With PET-MAD-S 1.6 (machine-learned potential), we obtain for Ga3PAsSb in P3m1 (P3m1 order with 25% unlike pairs) a modulus of rigidity (Hill average) of 38.10 GPa, a Young's modulus (Voigt–Reuss–Hill average) of 94.70 GPa, an elastic tensor component C11 of 115.6 GPa, an elastic tensor component C12 of 35.18 GPa, an elastic tensor component C13 of 29.56 GPa and an elastic tensor component C33 of 133.0 GPa.

With MACE-MPA-0 (machine-learned potential), we obtain for Al3Co3NbTa in P4mm a modulus of rigidity (Hill average) of 69.71 GPa, a Young's modulus (Voigt–Reuss–Hill average) of 183.8 GPa, an elastic tensor component C11 of 242.1 GPa, an elastic tensor component C12 of 131.5 GPa, an elastic tensor component C13 of 144.4 GPa and an elastic tensor component C33 of 198.9 GPa.

With PBEsol, we obtain for TiMgTe2 in P63/mmc a modulus of rigidity (Hill average) of 35.53 GPa, a Young's modulus (Voigt–Reuss–Hill average) of 90.60 GPa, an elastic tensor component C11 of 102.0 GPa, an elastic tensor component C12 of 39.61 GPa, an elastic tensor component C13 of 51.63 GPa and an elastic tensor component C33 of 119.2 GPa.

Calculations on Cd2Ag3SbO6 in C2/m (lattice parameters set to Ag3Cd2BiO6 values) with r2SCAN yield a modulus of rigidity (Hill average) of 29.06 GPa, a Young's modulus (Voigt–Reuss–Hill average) of 78.75 GPa, a VRH Poisson's ratio of 0.355, an aggregate compressional wave velocity VP of 4.373 km/s and a polycrystalline shear wave velocity of 2.074 km/s.